Computed values

Compound; System; Method; Remark; (0/-1) charge transition level above the VBM of Si0.5Ge0.5 [eV]; (-1/-2) charge transition level above the VBM of Si0.5Ge0.5 [eV]
V_Si defect in the near-interface region of SiO2-on-Si0.5Ge0.5(001) with Si0.5Ge0.5 pseudomorphically strained to Si; at a depth of 0.6 Å in amorphous SiO2 from interface 1, with 1 Ge, 2 O and 1 Si nearest neighbors; HISS; "one site in one model; its rebonding leaves an atom further out short of a bond; not converged with the cell's size; the same calculation in HSE06 missed its lab check"; 0.17; 0.91